Calculated properties

crystal	space group	system	theory	remark	result
wurtzite GaN	#186	nearest-neighbor As_N–B_Ga pair, lowest formation energy configuration for each q	HSE06	not checked against measurements	transition level above the valence band top at a hydrostatic volume change of -1.5% (+2/+1) 0.442 eV; transition level above the valence band top at a hydrostatic volume change of +1.5% (+2/+1) 0.558 eV; transition level above the valence band top at -2% biaxial strain in the (001) plane (+2/+1) 0.394 eV; transition level above the valence band top at +2% biaxial strain in the (001) plane (+2/+1) 0.493 eV; transition level above the valence band top at -1% strain under uniaxial stress along [100] in the most favourable orientation (+2/+1) 0.503 eV; transition level above the valence band top at +1% strain under uniaxial stress along [100] in the most favourable orientation (+2/+1) 0.558 eV
m-ZrO2	-	nearest-neighbor Mg_Zr–V_O pair, lowest formation energy configuration for each q	HSE06	the supercell may bias an open shell's anisotropy; a doubtful electronic state; its two charges lie on unlike sites or axes; not checked against measurements	transition level above the valence band top at a hydrostatic volume change of -1.5% (-1/-2) 4.934 eV; transition level above the valence band top at a hydrostatic volume change of +1.5% (-1/-2) 4.895 eV; transition level above the valence band top at -2% biaxial strain in the (001) plane (-1/-2) 5.060 eV; transition level above the valence band top at +2% biaxial strain in the (001) plane (-1/-2) 4.783 eV; transition level above the valence band top at -1% strain under uniaxial stress along [100] (-1/-2) 4.948 eV; transition level above the valence band top at +1% strain under uniaxial stress along [100] (-1/-2) 4.876 eV
corundum (Al2O3)	-	point defect P_Al, lowest formation energy configuration for each q	HSE06	the supercell may bias an open shell's anisotropy; not checked against measurements	transition level above the valence band top at a hydrostatic volume change of -1.5% (0/-1) 6.208 eV; transition level above the valence band top at a hydrostatic volume change of +1.5% (0/-1) 6.065 eV; transition level above the valence band top at -2% biaxial strain in the (001) plane (0/-1) 6.554 eV; transition level above the valence band top at +2% biaxial strain in the (001) plane (0/-1) 5.536 eV
c-Si	-	nearest-neighbor Ga_Si–Mn_i pair, lowest formation energy configuration for each q	HSE06	-	transition level above the valence band top at a hydrostatic volume change of -1.5% (+1/0) 0.847 eV; transition level above the valence band top at a hydrostatic volume change of +1.5% (+1/0) 0.908 eV; transition level above the valence band top at -2% biaxial strain in the (001) plane in the most favourable orientation (+1/0) 0.700 eV; transition level above the valence band top at +2% biaxial strain in the (001) plane in the most favourable orientation (+1/0) 0.715 eV; transition level above the valence band top at -1% strain under uniaxial stress along [110] in the most favourable orientation (+1/0) 0.785 eV; transition level above the valence band top at +1% strain under uniaxial stress along [110] in the most favourable orientation (+1/0) 0.849 eV
ordered Hf0.5Zr0.5O2	#7	nearest-neighbor V_O–V_O pair, ordered alloy, lowest-energy configuration for each charge state	HSE06	the supercell may bias an open shell's anisotropy; its two charges lie on unlike sites or axes; not checked against measurements	transition level above the valence band top at a hydrostatic volume change of -1.5% (+2/+1) 3.824 eV; transition level above the valence band top at a hydrostatic volume change of +1.5% (+2/+1) 3.871 eV; transition level above the valence band top at -2% biaxial strain in the (001) plane (+2/+1) 3.870 eV; transition level above the valence band top at -1% strain under uniaxial stress along [100] (+2/+1) 3.850 eV; transition level above the valence band top at +1% strain under uniaxial stress along [100] (+2/+1) 3.840 eV
monoclinic HfO2	#14	nearest-neighbor V_O–V_O pair, lowest formation energy configuration for each q	HSE06	the pair may not be bound; the supercell may bias an open shell's anisotropy; its two charges lie on unlike sites or axes; not checked against measurements	transition level above the valence band top at a hydrostatic volume change of -1.5% (+3/+2) 3.450 eV; transition level above the valence band top at a hydrostatic volume change of +1.5% (+3/+2) 3.478 eV; transition level above the valence band top at -2% biaxial strain in the (001) plane (+3/+2) 3.573 eV; transition level above the valence band top at +2% biaxial strain in the (001) plane (+3/+2) 3.421 eV; transition level above the valence band top at -1% strain under uniaxial stress along [100] (+3/+2) 3.512 eV; transition level above the valence band top at +1% strain under uniaxial stress along [100] (+3/+2) 3.412 eV
3C-SiC	-	point defect Zn_Si, lowest formation energy configuration for each q	HSE06	not checked against measurements	transition level above the valence band top at a hydrostatic volume change of -1.5% (0/-1) 0.819 eV; transition level above the valence band top at a hydrostatic volume change of +1.5% (0/-1) 0.801 eV; transition level above the valence band top at -2% biaxial strain in the (001) plane in the most favourable orientation (0/-1) 0.802 eV; transition level above the valence band top at +2% biaxial strain in the (001) plane in the most favourable orientation (0/-1) 0.706 eV; transition level above the valence band top at -1% strain under uniaxial stress along [110] in the most favourable orientation (0/-1) 0.747 eV
C	Fd-3m	interstitial C next to interstitial C, in its lowest form at each charge	HSE06	-	transition level above the valence band top at a hydrostatic volume change of -1.5% (+1/0) 0.172 eV; transition level above the valence band top at a hydrostatic volume change of +1.5% (+1/0) 0.145 eV; transition level above the valence band top at -1% strain under uniaxial stress along [110] in the most favourable orientation (+1/0) 0.131 eV; transition level above the valence band top at +1% strain under uniaxial stress along [110] in the most favourable orientation (+1/0) 0.314 eV